Calculated properties

non-crystalline TiTaOx (Ti:Ta = 91:9) | r2SCAN+rVV10 (remark: a learned potential made the glass) | harmonic vibrational heat capacity per unit mass at 100 K: 0.214 kJ/(kg K) | harmonic vibrational heat capacity per unit mass at 150 K: 0.348 kJ/(kg K) | harmonic vibrational heat capacity per unit mass at 200 K: 0.455 kJ/(kg K) | harmonic vibrational heat capacity per unit mass at 250 K: 0.536 kJ/(kg K) | harmonic vibrational heat capacity per unit mass at 300 K: 0.596 kJ/(kg K) | harmonic vibrational heat capacity per unit mass at 400 K: 0.674 kJ/(kg K)
non-crystalline Ti0.6Ta0.4Ox | r2SCAN+rVV10 (remark: a learned potential made the glass) | harmonic vibrational heat capacity per unit mass at 500 K: 0.514 kJ/(kg K) | harmonic vibrational heat capacity per unit mass at 600 K: 0.534 kJ/(kg K)
non-crystalline La0.6Zr0.4Ox | r2SCAN+rVV10 (remark: a learned potential made the glass) | harmonic vibrational heat capacity per unit mass at 500 K: 0.423 kJ/(kg K) | harmonic vibrational heat capacity per unit mass at 600 K: 0.433 kJ/(kg K)
amorphous Hf92Si8 oxynitride with 16% N | r2SCAN+rVV10 (remark: a learned potential made the glass) | harmonic vibrational heat capacity per unit mass at 100 K: 0.115 kJ/(kg K) | harmonic vibrational heat capacity per unit mass at 150 K: 0.169 kJ/(kg K) | harmonic vibrational heat capacity per unit mass at 200 K: 0.212 kJ/(kg K) | harmonic vibrational heat capacity per unit mass at 250 K: 0.245 kJ/(kg K) | harmonic vibrational heat capacity per unit mass at 300 K: 0.270 kJ/(kg K) | harmonic vibrational heat capacity per unit mass at 400 K: 0.302 kJ/(kg K)
non-crystalline Ga–Ge–Sb–Se (12 at.% Ga, 46 at.% Ge, 11 at.% Sb and 31 at.% Se) | r2SCAN+rVV10 (remark: a learned potential made the glass) | harmonic vibrational heat capacity per unit mass at 500 K: 0.307 kJ/(kg K) | harmonic vibrational heat capacity per unit mass at 600 K: 0.309 kJ/(kg K)
non-crystalline silicon oxynitride (SiO1.24N0.507) | r2SCAN+rVV10 (remark: a learned potential made the glass; the cells have voids) | harmonic vibrational heat capacity per unit mass at 500 K: 0.966 kJ/(kg K) | harmonic vibrational heat capacity per unit mass at 600 K: 1.03 kJ/(kg K)
non-crystalline Ti0.57Nb0.43Ox | r2SCAN+rVV10 (remark: a learned potential made the glass) | harmonic vibrational heat capacity per unit mass at 100 K: 0.219 kJ/(kg K) | harmonic vibrational heat capacity per unit mass at 150 K: 0.343 kJ/(kg K) | harmonic vibrational heat capacity per unit mass at 200 K: 0.442 kJ/(kg K) | harmonic vibrational heat capacity per unit mass at 250 K: 0.516 kJ/(kg K) | harmonic vibrational heat capacity per unit mass at 300 K: 0.571 kJ/(kg K) | harmonic vibrational heat capacity per unit mass at 400 K: 0.643 kJ/(kg K)
non-crystalline Bi0.55Te0.45Ox | r2SCAN+rVV10 (remark: a learned potential made the glass) | harmonic vibrational heat capacity per unit mass at 100 K: 0.152 kJ/(kg K) | harmonic vibrational heat capacity per unit mass at 150 K: 0.200 kJ/(kg K) | harmonic vibrational heat capacity per unit mass at 200 K: 0.235 kJ/(kg K) | harmonic vibrational heat capacity per unit mass at 250 K: 0.260 kJ/(kg K) | harmonic vibrational heat capacity per unit mass at 300 K: 0.278 kJ/(kg K) | harmonic vibrational heat capacity per unit mass at 400 K: 0.300 kJ/(kg K)
non-crystalline silicon zirconium oxynitride (Si0.89Zr0.11ON0.667) | r2SCAN+rVV10 (remark: a learned potential made the glass) | harmonic vibrational heat capacity per unit mass at 500 K: 0.867 kJ/(kg K) | harmonic vibrational heat capacity per unit mass at 600 K: 0.925 kJ/(kg K)
amorphous Si32Ge25Se43 | r2SCAN+rVV10 (remark: a learned potential made the glass) | harmonic vibrational heat capacity per unit mass at 100 K: 0.228 kJ/(kg K) | harmonic vibrational heat capacity per unit mass at 150 K: 0.290 kJ/(kg K) | harmonic vibrational heat capacity per unit mass at 200 K: 0.328 kJ/(kg K) | harmonic vibrational heat capacity per unit mass at 250 K: 0.351 kJ/(kg K) | harmonic vibrational heat capacity per unit mass at 300 K: 0.366 kJ/(kg K) | harmonic vibrational heat capacity per unit mass at 400 K: 0.383 kJ/(kg K)
amorphous W74P18Pt8 | r2SCAN meta-GGA (remark: a learned potential made the glass) | harmonic vibrational heat capacity per unit mass at 100 K: 0.103 kJ/(kg K) | harmonic vibrational heat capacity per unit mass at 150 K: 0.125 kJ/(kg K) | harmonic vibrational heat capacity per unit mass at 200 K: 0.137 kJ/(kg K) | harmonic vibrational heat capacity per unit mass at 250 K: 0.144 kJ/(kg K) | harmonic vibrational heat capacity per unit mass at 300 K: 0.148 kJ/(kg K) | harmonic vibrational heat capacity per unit mass at 400 K: 0.152 kJ/(kg K)
a-Fe–Co–Ni–P (62 at.% Fe, 14 at.% Co, 7 at.% Ni and 17 at.% P) | r2SCAN meta-GGA (remark: a learned potential made the glass; some cells are partly ordered) | harmonic vibrational heat capacity per unit mass at 500 K: 0.459 kJ/(kg K) | harmonic vibrational heat capacity per unit mass at 600 K: 0.464 kJ/(kg K)